Simulation summary

According to DFT-r2SCAN, Ti₁₀C₉Sb₂ (space group R3̄m) has a net magnetic moment μ of 0.0 μ_B/atom.